Simulation summary

dissociative electron ionisation of isolated SnBrI2 to SnI2⁺ + Br + 2e⁻ (cation rearranged) by r2SCAN-D4//ωB97X-D3(BJ) (remark: not checked against measurements) → thermochemical threshold energy at 0 K 10.44 eV
the reaction Ti(CH3CH(CH3)O)2(NH2)* → Ti(CH3CH(CH3)OH)(CH3CH(CH3)O)(NH)* on N/Ti-terminated TiN(100) by harmonic transition-state theory on RPBE//rev-vdW-DF2 → log10 of the forward rate constant in s⁻¹ (200 °C) -1.8, log10 of the forward rate constant in s⁻¹ (300 °C) 0.8, log10 of the forward rate constant in s⁻¹ (400 °C) 2.7, log10 of the backward rate constant in s⁻¹ (300 °C) 12.7
Σ3 (111)[1-10] symmetric tilt grain boundary in rock-salt TiC by r2SCAN → radius of the largest interstitial hole, to the nearest nucleus 1.87 Å
polar Pca2₁ Hf0.5Zr0.5O2 containing Be on 3.12% of cation sites together with compensating O-site vacancies on 1.56% of O sites, (001) film, in-plane biaxial strain +2%, a single quasi-random Zr16Hf15BeO63 configuration by PBEsol (remark: not checked against measurements) → lattice constant a 5.342 Å, lattice constant b 5.133 Å, lattice constant c 5.014 Å
amorphous oxide with a metal composition of In:Ga:Zn = 2:1:3, O atom (bonded to 2 In and 2 Zn; to 1 In and 3 Zn without the defect; 3.04 Å from the defect) at an O vacancy holding one H (charge +1; as H on metal; the missing O was bonded to 1 In and 2 Zn; nearest metals Zn at 2.0 Å, Zn at 2.2 Å, In at 2.5 Å, Zn at 3.0 Å and In at 3.1 Å) by r2SCAN (remark: such values missed their lab check; a learned potential made the glass) → quadrupole coupling C_Q of ¹⁷O -1.65 MHz, field-gradient asymmetry η 0.48
gaseous TaOCl⁺, doublet, cation of: chlorooxotantalum by ωB97X-D3(BJ) → Hirshfeld charge on the Ta atom 1.19 e, Hirshfeld charge on the O atom -0.24 e, Hirshfeld charge on the Cl atom 0.05 e, Hirshfeld spin population on the Ta atom 1.01, Hirshfeld spin population on the O atom -0.02, Hirshfeld spin population on the Cl atom 0.01
gas-phase electron-impact dissociative ionization e + WO2Br → WO2⁺ + Br + 2e by PBE0-D3(BJ)//ωB97X-D3(BJ) (remark: not checked against measurements) → thermochemical threshold energy at 0 K 12.98 eV
the gas-phase dissociation B(SiCl3)Cl2⁻ → BCl2⁻ + SiCl3 by ωB97M-V//ωB97X-D3(BJ) (remark: not checked against measurements) → dissociation energy at 0 K 3.94 eV
amorphous indium-gallium oxide (1:1 In:Ga), O atom (neighbours Ga at 1.88 Å (which has 4 O), In at 2.22 Å (5 O), In at 2.23 Å (6 O), In at 2.37 Å (6 O); 3.46 Å from the defect) at an O vacancy (charge +1; the missing O was bonded to 2 In and 1 Ga; nearest metals In at 1.9 Å, In at 2.0 Å, Ga at 2.3 Å, Ga at 3.6 Å and Ga at 3.6 Å) by HSE06 on r2SCAN geometries (remark: a learned potential made the glass; this form is never the stable one in HSE06) → net s spin on the atom (in its PAW sphere) 0.005 electrons, net p spin on the atom (in its PAW sphere) 0.040 electrons
β-Ga2O3 (space group C2/m) doped with 6.3×10²⁰ cm⁻³ F substituting for 1.11% of the O, periodic array of neutral dopants, site beside 3 Ga (1 of them tetrahedral), at the undoped r2SCAN lattice, a competing form, moved to the site beside 4 Ga, site symmetry m by r2SCAN (remark: not checked against measurements) → energy relative to the preferred form with site symmetry m 0.21 eV, mean nearest-neighbor distance of F 2.187 Å, shortest nearest-neighbor distance of F 1.945 Å, longest nearest-neighbor distance of F 2.302 Å, displacement of F from the lattice site 0.16 Å
gas-phase reaction PtMe2(tmeda) → PtMe2 + tmeda, tmeda: tetramethylethylenediamine by PBE0-D3(BJ) (remark: not checked against measurements) → bond dissociation enthalpy at 298 K 204.2 kJ/mol, reaction entropy at 298 K and 1 bar 211 J/(mol K)
N-Ga3 dangling bond near the polar GaN/Si3N4 interfaces, 0.9 Å into the GaN from interface 2, the N face, (000-1), of GaN against Si3N4, total charge 0, reaction: N• + H2 → N-H + H by RPBE (remark: one path at one site in one model; the released atom ends up bonded, not free; no saddle lies above both ends; not checked against measurements) → reverse barrier 1.05 eV
gaseous Fe(dmbd)(CO)2, name: dicarbonyl(2,3-dimethylbutadiene)iron by PBE0-D3(BJ)//ωB97X-D3(BJ) (remark: not checked against measurements; a ground state's spin is unsure) → vertical ionization energy 7.29 eV, adiabatic ionization energy 6.53 eV, vertical electron affinity 1.11 eV, adiabatic electron affinity 1.59 eV
freestanding (100)-oriented Hf0.5Zr0.5O2 thin film 4 cation layers thick, cut from the ferroelectric orthorhombic Pca2_1 phase, polarized along c, alternating planes of hafnium and zirconium, 2 oxygen per 26 Å² of each face exchanged for 2 fluorine apiece by HSE06 on r2SCAN+rVV10 geometries (remark: not checked against measurements; the k-mesh can miss a band edge) → ionisation energy (polarization's positive face) 10.46 eV, ionisation energy (polarization's negative face) 10.52 eV, electron affinity (polarization's positive face) 4.62 eV, electron affinity (polarization's negative face) 4.68 eV, calculated band gap (counting any surface states) 5.84 eV
amorphous In-Ga oxide (In:Ga = 3:1), Ga atom (bonded to 4 O; 2.17 Å from the defect) at an O vacancy holding one H (charge +1; as H on metal; the missing O was bonded to 1 In and 2 Ga; nearest metals Ga at 1.8 Å, Ga at 2.2 Å, In at 2.3 Å, In at 3.2 Å and Ga at 3.2 Å) by LAK on r2SCAN geometries (remark: such values missed their lab check; a learned potential made the glass) → quadrupole coupling C_Q of ⁷¹Ga 41.0 MHz
oxygen vacancy in 3:1:2 amorphous In-Ga-Zn oxide (In:Ga:Zn cation ratio), mean of the samples by HSE06 (remark: a learned potential made the glass; not checked against measurements) → long-range migration barrier from the deepest site (charge +2) 1.46 eV